Simulation summary

Ti2SnO6 (space group C2/c); G₀W₀@r²SCAN, before the exciton; calculated fundamental gap from G0W0 without electron–hole interaction: 4.41 eV
Y₁₁AgNb₃ReO₂₈ (space group P1); G₀W₀@r²SCAN, before the exciton; calculated fundamental gap from G0W0 without electron–hole interaction: 2.00 eV
ZnGa₂SiP₄ (space group I-42m); G₀W₀@r²SCAN, before the exciton; calculated fundamental gap from G0W0 without electron–hole interaction: 2.30 eV
BiSiAsO₅ (space group P-1); G₀W₀@r²SCAN, before the exciton; calculated fundamental gap from G0W0 without electron–hole interaction: 6.10 eV
RbKHfO₂(O₂) (space group P2₁/c); G₀W₀@r²SCAN, before the exciton; calculated fundamental gap from G0W0 without electron–hole interaction: 6.90 eV
cubic perovskite CsCdF3 (space group Pm-3m); G₀W₀@r²SCAN, before the exciton; calculated fundamental gap from G0W0 without electron–hole interaction: 7.02 eV
O3-NaScO2 (space group R-3m); G₀W₀@r²SCAN, before the exciton; calculated fundamental gap from G0W0 without electron–hole interaction: 6.91 eV
Dy₄O₅S (space group P2/m); G₀W₀@r²SCAN, before the exciton (remark: 4f levels left out); calculated fundamental gap from G0W0 without electron–hole interaction: 4.02 eV
PdHf₁₅O₃₂ (space group P1); G₀W₀@r²SCAN, before the exciton; calculated fundamental gap from G0W0 without electron–hole interaction: 3.70 eV
HfV₂MoO₁₀ (space group Pmn2₁); G₀W₀@r²SCAN, before the exciton; calculated fundamental gap from G0W0 without electron–hole interaction: 3.75 eV
H₈Si₉C₄O₁₅F₆ (space group P1); G₀W₀@r²SCAN, before the exciton; calculated fundamental gap from G0W0 without electron–hole interaction: 7.93 eV